Computed values

At the HSE06 on r2SCAN geometries level, an O atom (bonded to 2 In and 1 Ga at 1.91 to 2.19 Å) in amorphous ternary oxide containing indium and gallium in a mole ratio of 1 to 1 (sample 6, generated by quenching, no defect introduced) (remark: such values missed their lab check; a learned potential made the glass) shows a C_Q (e²qQ/h) of ¹⁷O of 3.55 MHz.
According to PBEsol on r2SCAN geometries, vacancy-mediated migration of Ni in TiSi2 in Cmcm (substituting for Ti, with an Ti vacancy partner, cell setting a < c < b) (remark: not checked against measurements) has a solute–vacancy binding enthalpy at 0 K (positive when the pair is bound) of 0.10 eV.
At the HSE06 on r2SCAN geometries level, Ge-doped AlSb (F-43m, 6.25% of Al sites substituted, 1.1×10²¹ cm⁻³) (periodic dopant array, charge state q = 0, cell fixed to the undoped r2SCAN+rVV10 lattice, no SOC) (remark: not checked against measurements; unreliable, as the coarse k-mesh may polarize the carriers falsely; its carriers are neither clearly free nor bound) shows a minority-minus-majority spin splitting of the valence band maximum (VBM) of 0.013 eV.
According to G0W0@ωB97X-D3(BJ)//ωB97X-D3(BJ), gaseous InCl2(dmp) (name: dichloro(3-dimethylaminopropyl)indium) (remark: not checked against measurements) has an EB of occupied level 20 (numbered from the HOMO, degenerate levels grouped) of 23.9 eV, an EB of occupied level 21 (numbered from the HOMO, degenerate levels grouped) of 24.3 eV, an EB of occupied level 22 (numbered from the HOMO, degenerate levels grouped) of 24.4 eV, an EB of occupied level 23 (numbered from the HOMO, degenerate levels grouped) of 24.6 eV, an EB of occupied level 24 (numbered from the HOMO, degenerate levels grouped) of 24.8 eV and an EB of occupied level 25 (numbered from the HOMO, degenerate levels grouped) of 25.5 eV.
At the PBEsol level, W at the Cu(111)/TaN(0001) coincidence interface with Ta-terminated WC-type TaN (Γ = 1/0.66 atoms/nm², 4:3 interface supercell, twisted by 30°, TaN lattice strained -0.6% and -0.6%) (remark: not checked against measurements; an idealized interface, with no sites tried inside the TaN) shows an E_seg,min (from a bulk Cu substitutional site, negative if bound) of -1.01 eV.
At the r²SCAN level, an O atom (bonded to 2 In and 2 Ga at 1.88 to 2.29 Å) in amorphous ternary oxide containing indium and gallium in a mole ratio of 3 to 1 (sample 6, generated by quenching, no defect introduced) (remark: such values missed their lab check; a learned potential made the glass; the sign means little, as η is near 1) shows a C_Q (e²qQ/h) of ¹⁷O of -2.70 MHz and an asymmetry parameter of the nuclear quadrupole interaction of 0.93.
At the r²SCAN level, the complex formed by a Mg atom occupying an In lattice site and a Si atom occupying an In lattice site in bixbyite In2O3 (charge 0, C1 symmetry, local vibrational mode: the 6th highest of 6 found about its light atoms, in a phonon gap) (remark: its lab check passed, but had no case like this; the structure may be metastable in r2SCAN; further local modes may be missing; may lie within the host's longitudinal optical band) shows a harmonic wavenumber shift Δν̃ of the ²⁶Mg-labelled defect relative to the ²⁴Mg defect of -1.6 cm⁻¹.
At the HSE06 level, a Rh atom occupying a Be lattice site in alpha-BeO (remark: less sure for a partly filled d or f shell; a charge may not be stable; the carriers may be the host's own; the host's gap may be too narrow) shows a (+3/+2) defect level above the top of the valence band of 0.16 eV and a (+3/+2) defect level below the bottom of the conduction band of 9.41 eV.